HSE06 run on rhombohedral BaSn(BO₃)₂ [R3̄] finished: energy of formation = -2.48 eV per atom
r²SCAN run on tetragonal Th₂ScSi₂ [P4/mbm] finished: energy of formation = -0.72 eV per atom